gaseous GeCl2(OH)⁺, singlet, cation of: dichloro(hydroxo)germanium
functional: ωB97X-D3(BJ)
net Hirshfeld charge on the Ge atom: 0.77 e
charge on each chlorine atom by Hirshfeld partitioning: 0.10 e
Hirshfeld charge on the OH ligand: 0.02 e

gaseous GeH3Me⁺, doublet, in loosely held pieces, cation of: methylgermane
functional: ωB97X-D3(BJ)
net Hirshfeld charge on the Ge atom: 0.64 e
net Hirshfeld spin population at the Ge site: 0.72

gaseous GeN⁻, singlet, anion of: germanium mononitride
functional: ωB97X-D3(BJ)
net Hirshfeld charge on the Ge atom: -0.33 e
net Hirshfeld charge on the N atom: -0.67 e

gaseous GeCl3(OSiH3), name: trichloro(siloxy)germane
functional: ωB97X-D3(BJ)
net Hirshfeld charge on the Ge atom: 0.50 e
charge on each chlorine atom by Hirshfeld partitioning: -0.11 e
Hirshfeld charge on the siloxo ligand: -0.19 e